Simulation summary

- AgSbSe2 [P3m1]: PET-OMAD-S (machine-learned potential) formation energy -0.02 eV per atom [expt.: AgSbSe2 (Fm-3m): formation enthalpy = -91 kJ/mol (298 K, EMF)]
- WVS4 [P-6m2]: LDA net magnetic moment 0.00 μB per atom